First-principles data

Calculations on Sc$_4$GaAl$_3$N$_8$ (Pm) ([100] axis strained uniaxially by +2%) with PBE yield a calculated energy gap of 0.6 eV. Calculations on low cristobalite (silicon dioxide) (+0.75% isotropic strain within the (001) plane) with HSE03 yield a calculated energy gap of 7.1 eV. As measured, unstrained SiO2 (phase not stated) has a band gap of 9.0 eV (300 K). With GW (G0W0@PBE), we obtain for lithium gallium oxide (P6$_3$/mmc) a calculated energy gap of 4.6 eV. When LiGaO2 (orthorhombic, Pna21) is measured, the band gap is 5.6 eV. Calculations on RbAgI2 (P-3m1) (at 2 GPa) with HSE06 yield a calculated energy gap of 3.5 eV. Calculations on CaTi2O4-type magnesium aluminum oxide with HSE06@PBE yield a calculated energy gap of 7.1 eV. With r2SCAN, we obtain for Be$_3$Ti (R$\bar{3}$m) ([11$\bar{2}$0] axis strained uniaxially by +0.8%) a calculated energy gap of 0.0 eV. Calculations on a 2D form of ZrPtSe$_2$Te$_2$ with PBEsol yield a calculated energy gap of 0.2 eV. With r2SCAN, we obtain for LuAl$_3$O$_6$ (R3) a calculated energy gap of 5.9 eV.